formula & space group & method & result & experimental value \\
\hline
Ge7Si & P-43m & r2SCAN+rVV10 & mass per unit volume 5.01 g/cc; cohesive energy of the solid 4.15 eV atom⁻¹ & - \\
CaFe4Si2 & P4_2/mnm & r2SCAN & mass per unit volume 5.22 g/cc; decomposition energy (negative if stable) 113 meV atom⁻¹; cohesive energy of the solid 4.49 eV atom⁻¹; electronic density of states at the Fermi level N(E_F) 0.52 per eV per atom & - \\
Cs2GeAs2 & Ibam & rev-vdW-DF2 & mass per unit volume 4.43 g/cc; decomposition energy (negative if stable) -36 meV atom⁻¹ & - \\
BaSrInTaO6 & R3 & r2SCAN & mass per unit volume 7.36 g/cc; decomposition energy (negative if stable) 15 meV atom⁻¹; cohesive energy of the solid 6.09 eV atom⁻¹ & - \\
Eu4Hf13N21 & C2/m & r2SCAN & mass per unit volume 10.99 g/cc; decomposition energy (negative if stable) 9 meV atom⁻¹; cohesive energy of the solid 6.87 eV atom⁻¹; electronic density of states at the Fermi level N(E_F) 0.35 per eV per atom & - \\
gallium sesquitelluride & C222_1 & r2SCAN+rVV10 & mass per unit volume 5.61 g/cc; decomposition energy (negative if stable) 13 meV atom⁻¹; cohesive energy of the solid 3.08 eV atom⁻¹ & Ga2Te3 (F-43m): cohesive energy = 3.04 eV per atom (heats of formation); Ga2Te3 (sphalerite, F-43m): density = 5.75 g/cm³ \\
cupric bisulfate & P2_1/c & r2SCAN+U & mass per unit volume 2.95 g/cc; decomposition energy (negative if stable) 14 meV atom⁻¹ & - \\
AcCuBi2 & I4/mmm & r2SCAN+rVV10 & mass per unit volume 10.42 g/cc; decomposition energy (negative if stable) 23 meV atom⁻¹; cohesive energy of the solid 3.89 eV atom⁻¹; electronic density of states at the Fermi level N(E_F) 0.27 per eV per atom & - \\
InGaF4 & Pnma & r2SCAN & mass per unit volume 5.00 g/cc; decomposition energy (negative if stable) -7 meV atom⁻¹; cohesive energy of the solid 3.99 eV atom⁻¹ & - \\
Ru4Pt3 & R-3m & r2SCAN & mass per unit volume 16.36 g/cc; decomposition energy (negative if stable) 52 meV atom⁻¹; cohesive energy of the solid 6.01 eV atom⁻¹; electronic density of states at the Fermi level N(E_F) 1.25 per eV per atom & - \\
ZnAlSiN3 & I-42d & r2SCAN+rVV10 & mass per unit volume 4.40 g/cc; decomposition energy (negative if stable) 25 meV atom⁻¹; cohesive energy of the solid 5.32 eV atom⁻¹ & - \\
Na2PtCuAl4Ge2 & I4/mmm & r2SCAN & mass per unit volume 5.16 g/cc; cohesive energy of the solid 3.81 eV atom⁻¹; electronic density of states at the Fermi level N(E_F) 0.084 per eV per atom & - \\
Cu23O12 & P-1 & r2SCAN & mass per unit volume 6.16 g/cc; decomposition energy (negative if stable) 43 meV atom⁻¹; cohesive energy of the solid 4.02 eV atom⁻¹; electronic density of states at the Fermi level N(E_F) 0.34 per eV per atom & - \\
Sr2Sc7Hf2In3C2O2N & P4mm & r2SCAN & mass per unit volume 5.74 g/cc; cohesive energy of the solid 5.42 eV atom⁻¹; electronic density of states at the Fermi level N(E_F) 0.448 per eV per atom & - \\
In4Ga3O9(AsO4) & R-3 & r2SCAN+rVV10 & mass per unit volume 6.59 g/cc; decomposition energy (negative if stable) 80 meV atom⁻¹; cohesive energy of the solid 4.70 eV atom⁻¹ & - \\
CaMg4Bi2Te2 & P-3m1 & r2SCAN+rVV10 & mass per unit volume 4.79 g/cc; decomposition energy (negative if stable) 36 meV atom⁻¹; cohesive energy of the solid 2.98 eV atom⁻¹ & - \\
Y8Ge5Sb & I-4 & r2SCAN+rVV10 & mass per unit volume 5.68 g/cc; decomposition energy (negative if stable) 17 meV atom⁻¹; cohesive energy of the solid 5.18 eV atom⁻¹; electronic density of states at the Fermi level N(E_F) 0.58 per eV per atom & - \\
MgNi2O3(O2) & Cmcm & r2SCAN & mass per unit volume 3.61 g/cc; decomposition energy (negative if stable) 232 meV atom⁻¹; cohesive energy of the solid 4.36 eV atom⁻¹; electronic density of states at the Fermi level N(E_F) 0.39 per eV per atom & - \\
Fe13Cu2Si4 & Cmcm & r2SCAN & mass per unit volume 7.42 g/cc; cohesive energy of the solid 4.73 eV atom⁻¹; electronic density of states at the Fermi level N(E_F) 0.58 per eV per atom & - \\
TaNb38O40 & P1 & r2SCAN & mass per unit volume 7.37 g/cc; decomposition energy (negative if stable) 29 meV atom⁻¹; cohesive energy of the solid 6.85 eV atom⁻¹; electronic density of states at the Fermi level N(E_F) 0.38 per eV per atom & - \\
Gd2MoO6 & C2/c & r2SCAN+rVV10 & mass per unit volume 7.16 g/cc; decomposition energy (negative if stable) -58 meV atom⁻¹; cohesive energy of the solid 6.72 eV atom⁻¹ & - \\
Cu2MoO4 & R-3 & r2SCAN+U & mass per unit volume 4.77 g/cc; decomposition energy (negative if stable) 85 meV atom⁻¹ & - \\
anti-Ruddlesden-Popper Sr4Sb2O & - & r2SCAN & mass per unit volume 4.72 g/cc; decomposition energy (negative if stable) -72 meV atom⁻¹; cohesive energy of the solid 3.97 eV atom⁻¹ & - \\
Mo9Se11 & P6_3/m & r2SCAN & mass per unit volume 5.96 g/cc; decomposition energy (negative if stable) 52 meV atom⁻¹; cohesive energy of the solid 4.49 eV atom⁻¹; electronic density of states at the Fermi level N(E_F) 0.45 per eV per atom & - \\
TaAsO4 & Pmna & r2SCAN & mass per unit volume 6.31 g/cc; decomposition energy (negative if stable) 16 meV atom⁻¹; cohesive energy of the solid 5.98 eV atom⁻¹ & - \\
YV6S8 & P2/m & r2SCAN & mass per unit volume 4.09 g/cc; cohesive energy of the solid 5.17 eV atom⁻¹ & - \\
Mg7Pt23Au4 & Cmmm & r2SCAN & mass per unit volume 17.22 g/cc; decomposition energy (negative if stable) 9 meV atom⁻¹; cohesive energy of the solid 5.11 eV atom⁻¹; electronic density of states at the Fermi level N(E_F) 0.83 per eV per atom & - \\
ilmenite-type ZnMnO3 & - & r2SCAN & mass per unit volume 5.75 g/cc; decomposition energy (negative if stable) 8 meV atom⁻¹; cohesive energy of the solid 4.53 eV atom⁻¹ & - \\
Sc2InSe & P6_3/mmc & r2SCAN & mass per unit volume 5.23 g/cc; decomposition energy (negative if stable) 62 meV atom⁻¹; cohesive energy of the solid 4.38 eV atom⁻¹; electronic density of states at the Fermi level N(E_F) 0.61 per eV per atom & - \\
In3SbTe2 & P3m1 & r2SCAN+rVV10 & mass per unit volume 5.62 g/cc; cohesive energy of the solid 2.95 eV atom⁻¹ & - \\
PrC12Br2 & Cmme & r2SCAN+rVV10 & mass per unit volume 3.46 g/cc; decomposition energy (negative if stable) 51 meV atom⁻¹; electronic density of states at the Fermi level N(E_F) 0.15 per eV per atom & - \\
CaMgPd & Pnma & r2SCAN & mass per unit volume 4.23 g/cc; decomposition energy (negative if stable) -22 meV atom⁻¹; cohesive energy of the solid 3.23 eV atom⁻¹; electronic density of states at the Fermi level N(E_F) 0.40 per eV per atom & - \\